formula & symmetry & system & method & remark & result \\
\hline
orthorhombic lanthanum scandate & #62 & temperature: 300, mass of: La, mass: 88.9 & Boltzmann equation in r²SCAN, with La's mass set to 88.9 & - & relative coherence contribution to the lattice thermal conductivity at 300 K (BTE, r2SCAN, one element's mass changed) 9.16 %; r2SCAN BTE 4ph share of heat-carrying phonon scattering at T = 300 K with mass substitution on one element 8.3 %; κ-weighted median phonon MFP at 300 K with mass substitution on one element (Boltzmann transport, r2SCAN meta-GGA) 46.6 nm; r2SCAN phonon thermal conductivity in the a direction at 300 K from Boltzmann transport theory with one element's mass artificially altered 4.76 W m⁻¹ K⁻¹; κL along b at 300 K (r2SCAN, phonon BTE, modified mass for one element) 5.55 W m⁻¹ K⁻¹; phonon thermal conductivity in the c direction at 300 K from the BTE with r2SCAN force constants and one element assigned a different mass 5.51 W m⁻¹ K⁻¹ \\
Zr5AgPb3 & P63/mcm & - & r²SCAN & the magnetic order is undecided & total magnetic moment per atom 0.03 μB/atom \\
MoCrLaCaO6 & #7 & - & r²SCAN+U & - & ρ 5.87 g/cc; signed distance to the hull of all other phases (positive above) 19 meV/atom \\
ZrOSe & #198 & - & DD-RSH-CAM with spin-orbit coupling & - & computed bandgap 2.96 eV \\